Rb4Ce3BiS8 (R-3m) | r²SCAN+rVV10 | electron effective mass: 11.00 mₑ
LaInS2 (R3m) | r²SCAN+rVV10 | electron effective mass: 1.50 mₑ
C2H2N8O3Pb (C2/c) | r²SCAN+rVV10 | electron effective mass: 2.70 mₑ
LiBiMo2O8 (I-4) | r²SCAN | electron effective mass: 1.60 mₑ
Ra2InRuO6 (Fm-3m) | r²SCAN | electron effective mass: 2.50 mₑ
C11H9CeN2O7 (P-1) | r²SCAN+rVV10 | electron effective mass: 11.00 mₑ
C13H18BF4NO2 (P21) | r²SCAN+rVV10 | electron effective mass: 3.20 mₑ
pyrochlore Ho2Ti2O7 | r²SCAN | electron effective mass: 1.30 mₑ
BaPt(AsO4)2 (C2/m) | r²SCAN | electron effective mass: 1.80 mₑ
K2HAsO4·6H2O (Cc) | r²SCAN | electron effective mass: 0.57 mₑ
C6H34B20N2O2 (P-1) | r²SCAN+rVV10 | electron effective mass: 27.00 mₑ
NaSr3Be3(BO3)3F4 (R3m) | r²SCAN | electron effective mass: 0.54 mₑ